Simulation summary

Formula  Space group  System  Theory  Remark  Result
monoclinic CaNd₃Ru₄O₁₂  Pm  -  r2SCAN  4f moments left out  largest atomic moment 0.74 μB; magnetisation 0.24 T; size of the spin polarisation at Fermi level 100 %; lead of parallel spins over the best other order 13 meV per magnetic atom
KLiBaSrH6  F-43m  -  r2SCAN  -  net magnetic moment 0.00 μB per atom
hexagonal Zr₂Nb₂Mn₃Fe₃Si₂  P6̄m2  -  r2SCAN  -  shear modulus 100 GPa; Young's modulus 242 GPa
triclinic PbBi₆O₄(PO₄)₄  P1̄  -  r2SCAN  -  bulk modulus 67 GPa
cubic Ac(100) surface  Fm3̄m  -  r2SCAN  -  surface energy 0.63 J/m²
ScHf3N4  Pm-3m  (100) surface  r2SCAN  -  surface energy 1.62 J/m²
orthorhombic Cs₂Te  Pnma  Sb-for-Te substitution  r2SCAN+rVV10, against HSE06's band edges  -  defect's deepest level, from the nearer band edge 1.16 eV; defect's donor level, below the conduction-band bottom 2.10 eV; dopant acceptor level above the valence-band top 1.48 eV
PtTi15O32  P1  neutral O vacancy, O-rich  r2SCAN  -  formation energy 2.20 eV
orthorhombic Ag₂Pd₂O₇  Imma  -  r2SCAN  the magnetic order is undecided  net magnetic moment 0.12 μB per atom
hexagonal Zr₂ZnN  P6₃/mmc  -  r2SCAN  -  net magnetic moment 0.00 μB per atom
Ba9As2Se6  Cmcm  -  r2SCAN  -  density 4.74 g/cm³; energy above competing phases 30 meV/atom; cohesive energy 4.36 eV/atom
tetragonal TaWCoTl(001) surface  I4/mmm  slab: large  RPBE  -  adsorption energy of H by RPBE 0.22 eV
rhombohedral CsRb₃MgBr₆  R3̄c  -  r2SCAN+rVV10  -  density 3.74 g/cm³; cohesive energy 3.20 eV/atom
orthorhombic SrCu₂Si  Cmcm  -  r2SCAN  -  spin polarisation of the current, negative for the minority spin 0.00 %; lowest plasma frequency of any direction 4.45 eV; highest plasma frequency of any direction 5.37 eV; resistivity times mean free path 13.1 10⁻¹⁶ Ω m²; resistivity times mean free path, along the best axis 11.3 10⁻¹⁶ Ω m²; resistivity times mean free path, along the worst axis 15.1 10⁻¹⁶ Ω m²
cubic NaCa₄B₃N₆  Im3̄m  -  r2SCAN+rVV10  -  density 2.67 g/cm³; energy above competing phases -23 meV/atom; cohesive energy 5.44 eV/atom
trigonal K₂SbOF₅(101̄0) surface  P3₁  -  r2SCAN+rVV10  -  surface energy 0.32 J/m²
GaAlSb2  R3m  (11-20) surface  r2SCAN  -  ionization potential 4.88 eV
trigonal PtAu₁₈Al₁₈S₃₅  P3m1  -  B3LYP  -  computed band gap 3.09 eV
rhombohedral SrTaN₂  R3̄m  -  r2SCAN  -  shear modulus 139 GPa; Young's modulus 337 GPa
Cr5O12  R-3  -  r2SCAN+U  -  largest atomic moment 2.28 μB; magnetisation 0.00 T; lead of parallel spins over the best other order -16 meV per magnetic atom
Ag3CdO4  P-43n  neutral O vacancy  r2SCAN  -  change of the net moment by a vacancy 0.00 μB
orthorhombic TiTa₃Si₂(010) surface  Cmmm  -  r2SCAN  -  surface energy 3.02 J/m²
RuPt8  P-31m  -  r2SCAN  -  volume 15.2 Å³ per atom
Ti7V8BO28  P1  -  r2SCAN+U  -  computed least direct gap 0.66 eV